Simulation summary

According to DFT-r2SCAN, Pb2HfTiO6 (I4mm, no. 107) has a distance to the convex hull of 26 meV per atom, an E_coh of 6.01 eV/atom, a density of 9.15 g/cm^3 and a formation energy with SOC of -2.570 eV/atom.

At the DFT-r2SCAN level, Ba6PdAu2 (Pnnm, no. 58) shows a ΔEf of -0.53 eV/atom.

According to r²SCAN+rVV10 shifted to the HSE06 gap, C9H19AlN2 (Pmmn) has a long-wavelength limit of the optical refractive index n∞ of 1.68, an ε∞ of 2.83, a n at 589 nm of 1.73, a Δn (long-wavelength limit) of 0.232, a Δn(589 nm) of 0.317 and a constringence of 14.

According to r²SCAN+rVV10, Na4Sb3AsSe8 (R-3m, no. 166) has a mean Bader atomic volume of sodium of 9.6 Å3, a mean Bader atomic volume of antimony of 21.7 Å3, a mean Bader atomic volume of arsenic of 18.0 Å3 and a mean Bader atomic volume of selenium of 34.3 Å3.

According to DFT-r2SCAN, Ti3InGa2 (P4/mmm, no. 123) has a ΔEf of -0.43 eV/atom.

According to r²SCAN+rVV10, Tl2Mg2US6 (C2/m, no. 12) has an n-type DOS effective mass of 29 mₑ, an effective density of states in the conduction band at 300 K of 3.9e+21 cm^-3, an energy distance from the lowest conduction band to the next of 0.22 eV, a hole effective mass mh* of 1.7 mₑ, a valence band DOS mass of 4.1 mₑ and an effective density of states in the valence band at 300 K of 2.1e+20 cm^-3.

At the DFT-HSE06 level, Ca2AgWO6 (P21/c, no. 14) shows a calculated band gap of 1.53 eV.

At the DFT-r2SCAN level, TmOs2 (P63/mmc, no. 194) shows an interband part of Im ε(ω) at a photon energy of 3 eV of 21 and an interband part of Im ε(ω) at a photon energy of 5 eV of 10.

According to DFT-r2SCAN, Pd6PtSn12 (R-3) has a ρ × λ (worst axis) of 20.1 ×10⁻¹⁶ Ω m².

According to DFT-r2SCAN, Ca3Ag8In (R3m) has an optical absorption per unit volume of a small spherical particle in water between 400 and 700 nm of 31 μm²/μm³ and an optical absorption per unit volume of a small spherical particle in water between 700 and 1350 nm of 3.4 μm²/μm³.

According to DFT-r2SCAN, CaPdPb (P-62m, no. 189) has a 450 nm reflectance of 49 %, a 550 nm reflectance of 61 %, a 633 nm reflectance of 54 % and a 650 nm reflectance of 52 %.

At the DFT-r2SCAN level, Ni2PdGe4 (R-3m) shows an interband part of Im ε(ω) at a photon energy of 3 eV of 15 and an interband part of Im ε(ω) at a photon energy of 5 eV of 9.9.

According to r²SCAN+rVV10, BaP2 (Pc, no. 7) has a stiffness matrix element C11 of 76.2 GPa, a stiffness matrix element C12 of 18.7 GPa, a stiffness matrix element C13 of 28.2 GPa, a stiffness matrix element C22 of 58.3 GPa, a stiffness matrix element C23 of 25.2 GPa and a stiffness matrix element C33 of 71.1 GPa.

At the DFT-r2SCAN level, TiVPtZn (F-43m) shows a zinc 3d occupation number per atom of 9.9 and a DOS-weighted average of E − EF over occupied Zn 3d states of -7.73 eV.

At the r²SCAN+rVV10 level, Ba2BiSb (Amm2, no. 38) shows an interband part of Im ε(ω) at a photon energy of 3 eV of 12 and an interband part of Im ε(ω) at a photon energy of 5 eV of 6.5.

According to DFT-r2SCAN, YZr2Ga2 (P4/mbm, no. 127) has an unscreened Drude plasma frequency ħω_p of 2.99 eV, a minimum principal-axis bare plasma energy ħω_p,min of 2.71 eV, a first (lowest) plasmon energy of 15.38 eV, a localized surface plasmon resonance quality factor −ε1/ε2 at 633 nm of 0.11, an αs (opaque sample) of 47 % and a T_lum (film thickness 10 nm) of 38 %.

At the r²SCAN+rVV10 level, Ta2S8I (I422, no. 97) shows a 450 nm reflectance of 37 %, a 550 nm reflectance of 31 %, a 633 nm reflectance of 26 % and a 650 nm reflectance of 26 %.

According to DFT-HSE06, MgZrRhGa (F-43m, no. 216) has a calculated band gap of 0.00 eV.

At the DFT-r2SCAN level, FeNi (C2/m, no. 12) shows a real part of the dielectric constant at a wavelength of 633 nm of -4.9 and an ε2 at 633 nm of 25.

At the DFT-r2SCAN level, Zr3Zn4In2 (C2/m, no. 12) shows an average partial charge on zirconium by Bader partitioning of 1.24 e, an average partial charge on zinc by Bader partitioning of -0.55 e and an average partial charge on indium by Bader partitioning of -0.76 e.

At the DFT-r2SCAN level, Ca4ZnTa3N8 (R-3m, no. 166) shows a D(EF) of 0.14 per eV per atom.

At the DFT-r2SCAN level, Sr3Be2O5 (P21/c, no. 14) shows a mean Bader atomic volume of strontium of 16.8 Å3, a mean Bader atomic volume of beryllium of 1.6 Å3 and a mean Bader atomic volume of oxygen of 17.1 Å3.

At the r²SCAN+U level, CeBi2O4Cl (P4/mmm) shows a cell volume per atom of 17.5 Å³ per atom.

According to r²SCAN shifted to the HSE06 gap, Sr3MoN4 (Pmn21) has a refractive index at 589 nm for light polarized along a of 2.40, a RI at 589 nm (along b) of 2.41 and a nc(589 nm) of 2.35.